amorphous In-Ga-Zn oxide (In:Ga:Zn = 1:3:2), Ga atom (bonded to 4 O; 3.98 Å from the defect) at interstitial H (charge +1; as a hydroxyl; nearest metals Ga at 2.3 Å, Zn at 2.4 Å, Zn at 2.7 Å, Zn at 2.7 Å and Ga at 3.2 Å)
functional: r²SCAN
remark: not checked against measurements; a learned potential made the glass; without the cell's charged background, about 0.2 eV higher per unit of positive charge; with the core hole its sign may differ
initial-state gallium 1s core-electron binding energy minus its mean value in the film without defects: 0.44 eV
initial-state Ga 1s core-level shift (CLS) from the same atom's binding energy in the pristine structure: 0.03 eV

amorphous InGaZnO<sub>4</sub> with a low mass density of 5.24 g cm⁻³, Ga atom (bonded to 4 O; 3.39 Å from the defect) at interstitial H (charge -1; as H on metal; nearest metals Ga at 1.6 Å, Zn at 2.4 Å, Zn at 2.4 Å, Zn at 2.8 Å and In at 3.0 Å)
functional: r²SCAN
remark: not checked against measurements; a learned potential made the glass; usually not the lowest form at this charge; without the cell's charged background, about 0.2 eV higher per unit of positive charge; with the core hole its sign may differ
initial-state gallium 1s core-electron binding energy minus its mean value in the film without defects: 0.14 eV
initial-state Ga 1s core-level shift (CLS) from the same atom's binding energy in the pristine structure: -0.04 eV

amorphous oxide with a metal composition of In:Ga:Zn = 1:2:1, Ga atom (with a share of the trapped electrons; neighbours O at 1.88, 1.92 and 2.06 Å; nearest metal Ga at 2.61 Å; 1.63 Å from the defect) at an O vacancy (charge 0; the missing O was bonded to 3 Ga; nearest metals Ga at 1.6 Å, Ga at 1.8 Å, Ga at 2.4 Å, Zn at 2.7 Å and Ga at 3.5 Å)
functional: r²SCAN
remark: not checked against measurements; a learned potential made the glass; with the core hole its sign may differ
initial-state gallium 1s core-electron binding energy minus its mean value in the film without defects: 0.43 eV
initial-state Ga 1s core-level shift (CLS) from the same atom's binding energy in the pristine structure: 0.37 eV

amorphous form of Ga<sub>2</sub>O<sub>3</sub>, Ga atom (bonded to 4 O and 1 H; to 4 O without the defect; 1.87 Å from the defect) at an O vacancy holding two H (charge 0; as two H on metals; the missing O was bonded to 3 Ga; nearest metals Ga at 1.6 Å, Ga at 1.8 Å, Ga at 2.7 Å, Ga at 2.8 Å and Ga at 3.4 Å)
functional: r²SCAN
remark: not checked against measurements; a learned potential made the glass; with the core hole its sign may differ
initial-state gallium 1s core-electron binding energy minus its mean value in the film without defects: 0.59 eV
initial-state Ga 1s core-level shift (CLS) from the same atom's binding energy in the pristine structure: 0.07 eV

amorphous oxide with a metal composition of In:Ga:Zn = 1:4:1, Ga atom (bonded to 4 O; 3.82 Å from the defect) at interstitial H (charge -1; as a hydroxyl; nearest metals Ga at 2.4 Å, Zn at 2.5 Å, Zn at 2.5 Å, Ga at 2.8 Å and In at 3.0 Å)
functional: r²SCAN
remark: not checked against measurements; a learned potential made the glass; it may ionize in a larger cell; metals trap two of the electrons, and in HSE06 such forms are almost never as stable as charge +1; without the cell's charged background, about 0.2 eV higher per unit of positive charge; with the core hole its sign may differ
initial-state gallium 1s core-electron binding energy minus its mean value in the film without defects: 0.01 eV
initial-state Ga 1s core-level shift (CLS) from the same atom's binding energy in the pristine structure: 0.03 eV

amorphous oxide with a metal composition of In:Ga:Zn = 2:1:1, Ga atom (bonded to 5 O; 4.00 Å from the defect) at an O vacancy (charge 0; the missing O was bonded to 2 In and 2 Zn; nearest metals In at 1.3 Å, In at 1.8 Å, Zn at 2.3 Å, Zn at 2.7 Å and Ga at 3.5 Å)
functional: r²SCAN
remark: not checked against measurements; a learned potential made the glass; includes a lasting rearrangement of the glass; with the core hole its sign may differ
initial-state gallium 1s core-electron binding energy minus its mean value in the film without defects: -0.03 eV
initial-state Ga 1s core-level shift (CLS) from the same atom's binding energy in the pristine structure: -0.08 eV

amorphous In-Ga oxide (In:Ga = 1:2), Ga atom (bonded to 5 O; to 4 O without the defect; 3.50 Å from the defect) at an O vacancy (charge 0; the missing O was bonded to 2 In and 2 Ga; nearest metals Ga at 1.8 Å, In at 1.8 Å, Ga at 2.2 Å, In at 2.8 Å and Ga at 3.5 Å)
functional: r²SCAN
remark: not checked against measurements; a learned potential made the glass; includes a lasting rearrangement of the glass; with the core hole its sign may differ
initial-state gallium 1s core-electron binding energy minus its mean value in the film without defects: -0.22 eV
initial-state Ga 1s core-level shift (CLS) from the same atom's binding energy in the pristine structure: -0.26 eV

amorphous gallium-zinc oxide (5:1 Ga:Zn), Ga atom (bonded to 4 O; 3.43 Å from the defect) at an O vacancy (charge 0; the missing O was bonded to 3 Ga; nearest metals Ga at 1.5 Å, Ga at 1.6 Å, Ga at 2.2 Å, Ga at 3.4 Å and Ga at 3.7 Å)
functional: r²SCAN
remark: not checked against measurements; a learned potential made the glass; with the core hole its sign may differ
initial-state gallium 1s core-electron binding energy minus its mean value in the film without defects: -0.48 eV
initial-state Ga 1s core-level shift (CLS) from the same atom's binding energy in the pristine structure: -0.04 eV

amorphous oxide with a metal composition of In:Ga:Zn = 1:1:2, Ga atom (bonded to 4 O; 3.48 Å from the defect) at interstitial H (charge +1; as a hydroxyl; nearest metals Zn at 2.3 Å, Zn at 2.5 Å, Ga at 2.5 Å, In at 2.9 Å and Ga at 3.0 Å)
functional: r²SCAN
remark: not checked against measurements; a learned potential made the glass; without the cell's charged background, about 0.2 eV higher per unit of positive charge; with the core hole its sign may differ
initial-state gallium 1s core-electron binding energy minus its mean value in the film without defects: -0.33 eV
initial-state Ga 1s core-level shift (CLS) from the same atom's binding energy in the pristine structure: -0.04 eV

amorphous gallium-zinc oxide (2:1 Ga:Zn), Ga atom (neighbours O at 1.79, 1.84 and 1.85 Å; H at 1.60 Å; nearest metal Ga at 2.83 Å; 1.6 Å from the defect) at interstitial H (charge -1; as H on metal; nearest metals Ga at 1.6 Å, Zn at 1.8 Å, Ga at 2.9 Å, Ga at 3.2 Å and Zn at 3.2 Å)
functional: r²SCAN
remark: not checked against measurements; a learned potential made the glass; usually not the lowest form at this charge; includes a lasting rearrangement of the glass; without the cell's charged background, about 0.2 eV higher per unit of positive charge; with the core hole its sign may differ
initial-state gallium 1s core-electron binding energy minus its mean value in the film without defects: 0.34 eV
initial-state Ga 1s core-level shift (CLS) from the same atom's binding energy in the pristine structure: 0.13 eV

amorphous oxide with a metal composition of In:Ga:Zn = 3:2:1, Ga atom (neighbours O at 1.85, 1.87, 1.89 and 1.90 Å; nearest metal In at 3.01 Å), quenched structure 2, no defects
functional: r²SCAN
remark: not checked against measurements; a learned potential made the glass
initial-state gallium 1s core-electron binding energy minus its mean value in the film without defects: 0.77 eV

amorphous indium-gallium oxide (3:1 In:Ga), Ga atom (bonded to 4 O; 2.86 Å from the defect) at an O vacancy holding one H (charge +1; as H on metal; the missing O was bonded to 3 In and 1 Ga; nearest metals In at 2.0 Å, In at 2.2 Å, In at 2.3 Å, Ga at 2.9 Å and In at 3.7 Å)
functional: r²SCAN
remark: not checked against measurements; a learned potential made the glass; without the cell's charged background, about 0.2 eV higher per unit of positive charge; with the core hole its sign may differ
initial-state gallium 1s core-electron binding energy minus its mean value in the film without defects: 0.28 eV
initial-state Ga 1s core-level shift (CLS) from the same atom's binding energy in the pristine structure: -0.11 eV

amorphous oxide with a metal composition of In:Ga:Zn = 1:3:6, Ga atom (bonded to 4 O; 3.78 Å from the defect) at an O vacancy holding one H (charge -1; as H on metal; the missing O was bonded to 1 Ga and 2 Zn; nearest metals Ga at 1.5 Å, Zn at 1.7 Å, Zn at 1.8 Å, Zn at 2.7 Å and Ga at 3.3 Å)
functional: r²SCAN
remark: not checked against measurements; a learned potential made the glass; metals trap two of the electrons, and in HSE06 such forms are almost never as stable as charge +1; without the cell's charged background, about 0.2 eV higher per unit of positive charge; with the core hole its sign may differ
initial-state gallium 1s core-electron binding energy minus its mean value in the film without defects: -0.46 eV
initial-state Ga 1s core-level shift (CLS) from the same atom's binding energy in the pristine structure: 0.00 eV

amorphous In-Ga oxide (In:Ga = 1:1), Ga atom (bonded to 5 O; to 4 O without the defect; 3.80 Å from the defect) at an O vacancy holding one H (charge +1; as H on metal; the missing O was bonded to 2 In and 1 Ga; nearest metals In at 1.8 Å, In at 2.0 Å, Ga at 2.8 Å, In at 3.6 Å and Ga at 3.7 Å)
functional: r²SCAN
remark: not checked against measurements; a learned potential made the glass; includes a lasting rearrangement of the glass; without the cell's charged background, about 0.2 eV higher per unit of positive charge; with the core hole its sign may differ
initial-state gallium 1s core-electron binding energy minus its mean value in the film without defects: -0.06 eV
initial-state Ga 1s core-level shift (CLS) from the same atom's binding energy in the pristine structure: -0.12 eV